Calculated properties

Compound, Symmetry, Case, Method, Remark, γ_surf [J m-2], experiment
Ga₃InN₄ (010) surface, Cm, 5.0 Å film, r2SCAN, doubtful: it includes the strain energy of another functional's geometry, 1.8, -
Zn₅SSe₄ (112̄0) surface, R3m, 4.0 Å film, PET-OMat-S (machine-learned potential), -, 0.2, -
hcp Cu, P63/mmc, "(10-11) surface, 5.9 Å film", PET-OMat-S (machine-learned potential), -, 1.5, Cu (Fm-3m): mean surface energy = 1.7 J/m² (solid-vapor)
tantalum carbide (110) surface, F4̄3m, 8.4 Å film, PBEsol, doubtful: it includes the strain energy of another functional's geometry, 2.6, TaC (phase not stated): mean surface energy = 1.29 J/m² (1373 K)
rutile vanadium dioxide (001) surface, P4₂/mnm, 7.0 Å film, LDA, doubtful, 1.8, -
rock-salt indium monoselenide (110) surface, -, 6.3 Å film, PW91, doubtful: it includes the strain energy of another functional's geometry, 0.3, -
SrCa₃O₄ (010) surface, C2/m, 3.4 Å film, rigid-ion Morse (force field), -, 1.2, -
HfTiCSi, Pmc21, "(010) surface, 14.4 Å film", LDA, doubtful: it includes the strain energy of another functional's geometry, 2.4, -
B₂PSb (112̄0) surface, P3m1, 6.9 Å film, revPBE, doubtful: it includes the strain energy of another functional's geometry, 0.7, -
GeSi₃C₃Sn (112̄0) surface, P3m1, 6.7 Å film, PBEsol, -, 1.2, -
PdNiSi₂ (010) surface, Pmc2₁, 5.8 Å film, PET-OMat-S (machine-learned potential), -, 1.5, -
Ni5Li4Ga, P4/m, "(110) surface, 4.4 Å film", PBE, -, 1.1, -
Mn2GaAl, Pmmm, "(110) surface, 10.9 Å film", r2SCAN, doubtful: it includes the strain energy of another functional's geometry, 1.4, -
CoCuSi₄ (112̄0) surface, R3̄m, 7.7 Å film, PBE, doubtful: it includes the strain energy of another functional's geometry, 1.0, -
Hf4AgIn, C2/m, "(100) surface, 17.5 Å film", PET-OMAD-S (machine-learned potential), -, 2.4, -
GaAlO₃ (112̄0) surface, R3c, 9.9 Å film, PET-OMat-S+D3(BJ) (machine-learned potential), -, 2.0, -
Al4SiO8, C2/m, "(001) surface, 22.3 Å film", PBE, -, 1.7, -
AuAg₂ (101̄1) surface, P3̄m1, 4.8 Å film, revPBE, doubtful: it includes the strain energy of another functional's geometry, 0.5, -
HfZrTiN₃ (010) surface, Imm2, 8.9 Å film, PET-OMAD-S (machine-learned potential), -, 1.4, -
Zn₅S₄Te (100) surface, I4̄m2, 6.0 Å film, SevenNet-l3i5 (machine-learned potential), -, 0.4, -
phi-AgIn₂ (101) surface, -, 4.5 Å film, PBEsol, doubtful: it includes the strain energy of another functional's geometry, 0.7, -
TiIn (110) surface, P4/mmm, 6.3 Å film, PBEsol, -, 1.4, -
HfSnO₄ (010) surface, P2₁/c, 9.6 Å film, PBE, doubtful: it includes the strain energy of another functional's geometry, 1.2, -
InGaSbAs (112̄0) surface, R3m, 8.8 Å film, MACE-MPA-0 (machine-learned potential), -, 0.3, -
TiAu₄ (110) surface, I4/m, 13.6 Å film, LDA, -, 1.6, -
WTiO4, Cmmm, "(010) surface, 3.5 Å film", LDA, doubtful: it includes the strain energy of another functional's geometry, 1.3, -
LuOs₂Si₂ (100) surface, I4/mmm, 8.2 Å film, PBEsol, -, 2.7, -
Mg₂ZnO₃ (101̄0) surface, P3̄m1, 5.1 Å film, rigid-ion Morse (force field), -, 2.3, -
Pd₇Se₂ (010) surface, P2₁/c, 5.3 Å film, r2SCAN, doubtful: it includes the strain energy of another functional's geometry, 1.0, -
Nb₂AsP (010) surface, Imm2, 5.1 Å film, WC, doubtful: it includes the strain energy of another functional's geometry, 2.8, -
Ca₃Au (010) surface, Pnma, 14.6 Å film, SevenNet-l3i5 (machine-learned potential), -, 0.3, -
potassium hexafluorotitanate (101̄0) surface, P3̄m1, 10.1 Å film, PET-MAD-S 1.6 (machine-learned potential), -, 0.3, -